Simulation summary

At the r²SCAN+rVV10 level, gray antimony (Sb) (remark: doubtful) shows a density of states within about 0.4 eV of the Fermi level of 0.131 states/eV per atom. At the r²SCAN+SOC level, Be substituting for Sn in Ni3Sn (P63/mmc) (1 in 6) shows a density of states within about 0.4 eV of the Fermi level of 0.955 states/eV per atom. At the r²SCAN-L level, AgMo6Se8 Chevrel phase shows a density of states within about 0.4 eV of the Fermi level of 0.571 states/eV per atom. According to PBEsol, monoclinic Sn3Y9PTe5 (C2) (close pair) has a density of states within about 0.4 eV of the Fermi level of 0.289 states/eV per atom. According to PBEsol, a neutral H interstitial in Ta8Pt (I4/mmm) (27-atom cell) has a density of states within about 0.4 eV of the Fermi level of 0.747 states/eV per atom. According to vdW-DF, tetragonal SnIn2Ag12Au (P4mm) has a density of states within about 0.4 eV of the Fermi level of 0.291 states/eV per atom. According to PBEsol, monoclinic Zn8RhMg3 (Cm) has a density of states within about 0.4 eV of the Fermi level of 0.237 states/eV per atom. According to PBEsol, trigonal Sn3CuAuCo (P-3m1) has a density of states within about 0.4 eV of the Fermi level of 0.506 states/eV per atom, a shear modulus (Hill average) of 42.62 GPa, a Young's modulus (Hill average) of 113.1 GPa, an elastic constant C11 of 150.1 GPa, an elastic constant C12 of 96.13 GPa and an elastic constant C13 of 76.62 GPa. At the r²SCAN-L level, a neutral N vacancy in Ba2AuN2 (P-1) (30-atom cell) shows a density of states within about 0.4 eV of the Fermi level of 0.509 states/eV per atom. According to MS-PBEl, monoclinic Sn2In2AgAu7 (C2/m) has a density of states within about 0.4 eV of the Fermi level of 0.343 states/eV per atom. According to HSE12, aluminum on the silicon site (Al_Si) in tetragonal Au2YSi2 (I4/mmm) (1 in 10) has a density of states within about 0.4 eV of the Fermi level of 0.209 states/eV per atom. According to PBEsol, Ti4Fe3Rh (P4/mmm) has a density of states within about 0.4 eV of the Fermi level of 0.790 states/eV per atom, a spin polarisation near the Fermi level of 14.67 % and a largest spin moment on one atom of 0.343 μB. According to r2SCAN, Ag substituting for Pt in Y2Pt (Pnma) (1 in 8) has a density of states within about 0.4 eV of the Fermi level of 0.901 states/eV per atom. At the PBEsol level, yttrium on the uranium site (Y_U) in cubic U3As4 (I-43d) (1 in 12) shows a density of states within about 0.4 eV of the Fermi level of 1.934 states/eV per atom, a spin polarisation near the Fermi level of 76.60 %, a net spin moment of the cell of 20.84 μB and a largest spin moment on one atom of 1.702 μB. According to r2SCAN, hexagonal Co3RuNb2 (P63/mmc) has a density of states within about 0.4 eV of the Fermi level of 1.148 states/eV per atom, a spin polarisation near the Fermi level of -14.78 % and a largest spin moment on one atom of 1.594 μB. According to SG4, platinum on the niobium site (Pt_Nb) in C15 Cr2Nb (Fd-3m) (1 in 8) has a density of states within about 0.4 eV of the Fermi level of 1.072 states/eV per atom. At the HSE06 level, lithium on the zinc site (Li_Zn) (next to 4 Ag, 2 Al and 6 Zn) in tetragonal AlZn5Ag2 (I4/mmm) (1 in 20) shows a density of states within about 0.4 eV of the Fermi level of 0.245 states/eV per atom. At the PBEsol level, Fe substituting for Ni in Sr2NiCuSb2 (P-6m2) (1 in 4) (remark: doubtful) shows a density of states within about 0.4 eV of the Fermi level of 0.455 states/eV per atom. At the MGGAC level, a neutral Bi vacancy (site 2 of 2) in Bi3AsSe2 (C2/c) (36-atom cell) (remark: doubtful: the cells may differ in a second way, such as a distortion that only some of them made, so their differences needn't come from the stated change) shows a density of states within about 0.4 eV of the Fermi level of 0.350 states/eV per atom. According to PBEsol, hafnium on the tantalum site (Hf_Ta) (site 3 of 4) in trigonal AlWTa2C2 (P3m1) (1 in 16) (remark: doubtful: the cells may differ in a second way, such as a distortion that only some of them made, so their differences needn't come from the stated change) has a density of states within about 0.4 eV of the Fermi level of 0.353 states/eV per atom. At the r2SCAN level, antimony on the silicon site (Sb_Si) in orthorhombic RuTiSi (Pnma) (25% Sb) shows a density of states within about 0.4 eV of the Fermi level of 0.531 states/eV per atom. At the r2SCAN level, trigonal InNb6S8 (P3) shows a density of states within about 0.4 eV of the Fermi level of 0.288 states/eV per atom. According to TASK, rhombohedral AlCo3Y2 (R-3m) has a density of states within about 0.4 eV of the Fermi level of 1.018 states/eV per atom. According to HSE06, tetragonal CuHfSc (I4mm) has a density of states within about 0.4 eV of the Fermi level of 0.884 states/eV per atom.